{"compound": "ruthenium nickel silicide RuNiSi", "space_group": "P3m1", "method": "MACE-MPA-0 (machine-learned potential)", "bulk modulus [GPa]": 238}
{"compound": "Cd8S4SeTe3", "space_group": "Cm", "method": "DFT (PBEsol)", "bulk modulus [GPa]": 50}
{"compound": "magnesium zirconium antimonide MgZrSb2", "space_group": "P-3m1", "method": "DFT (PBEsol)", "bulk modulus [GPa]": 67}
{"compound": "strontium titanium oxide Sr3Ti2O6", "space_group": "I4/mmm", "method": "DFT (PBEsol)", "bulk modulus [GPa]": 126}
{"compound": "Ga7AlP4As4", "space_group": "P3m1", "method": "DFT (PBEsol)", "bulk modulus [GPa]": 77}
{"compound": "CsNaPbF6", "space_group": "P312", "method": "SevenNet-0 (machine-learned potential)", "bulk modulus [GPa]": 16}
{"compound": "yttrium silver sulfide YAgS2", "space_group": "P-421m", "method": "DFT (PBEsol)", "bulk modulus [GPa]": 71}
{"compound": "ZrAgAl intermetallic", "space_group": "P-6m2", "method": "SevenNet-0 (machine-learned potential)", "remark": "doubtful: it relaxed to a cell whose proportions differ from the given one's by over 8%", "bulk modulus [GPa]": 101}
{"compound": "La3LuCr4C2Si4", "space_group": "Amm2", "method": "PET-OMat-S (machine-learned potential)", "bulk modulus [GPa]": 80}
{"compound": "Nb4Ru5Co intermetallic", "space_group": "C2/m", "method": "DFT (PBEsol)", "bulk modulus [GPa]": 260}
{"compound": "strontium calcium nickel sulfide Sr3Ca5Ni2S12", "space_group": "R32", "method": "PET-OMat-S (machine-learned potential)", "bulk modulus [GPa]": 47}
{"compound": "lanthanum nickel copper germanide La2NiCuGe2", "space_group": "P-6m2", "method": "DFT (PBEsol)", "bulk modulus [GPa]": 90}
{"compound": "CdHg2SSe2", "space_group": "Cmc21", "method": "Stillinger-Weber (force field)", "bulk modulus [GPa]": 56}
{"compound": "Co2ZnAl3 intermetallic", "space_group": "P4/mmm", "method": "SevenNet-0 (machine-learned potential)", "remark": "doubtful: it relaxed to a cell whose proportions differ from the given one's by over 8%", "bulk modulus [GPa]": 126}
{"compound": "cesium thallium arsenide Cs2TlAs", "space_group": "Amm2", "method": "MACE-MPA-0 (machine-learned potential)", "bulk modulus [GPa]": 12}
{"compound": "strontium cobalt germanide SrCo4Ge6", "space_group": "I-42m", "method": "SevenNet-0 (machine-learned potential)", "bulk modulus [GPa]": 108}
{"compound": "Zr3Ni4SiGe3", "space_group": "Imm2", "method": "MACE-MPA-0 (machine-learned potential)", "bulk modulus [GPa]": 159}
{"compound": "Y2Ag2S2TeSe", "space_group": "P1", "method": "DFT (PBEsol)", "bulk modulus [GPa]": 62}
{"compound": "Mg3ZnIn intermetallic", "space_group": "C2/m", "method": "DFT (PBEsol)", "bulk modulus [GPa]": 46}
{"compound": "HfTi3Al2 intermetallic", "space_group": "P-3m1", "method": "HSE06 hybrid DFT", "bulk modulus [GPa]": 124}
{"compound": "vanadium cobalt nickel silicide VCoNi2Si5", "space_group": "Imm2", "method": "DFT (PBEsol)", "bulk modulus [GPa]": 181}
{"compound": "cadmium calcium oxide CdCa4O5", "space_group": "C2/m", "method": "SevenNet-l3i5 (machine-learned potential)", "bulk modulus [GPa]": 105}
{"compound": "PtAu4Cu5 intermetallic", "space_group": "P4/mmm", "method": "PET-MAD-S 1.6 (machine-learned potential)", "bulk modulus [GPa]": 141}
{"compound": "lanthanum scandium oxide La3ScO6", "space_group": "R3", "method": "r2SCAN meta-GGA", "bulk modulus [GPa]": 119}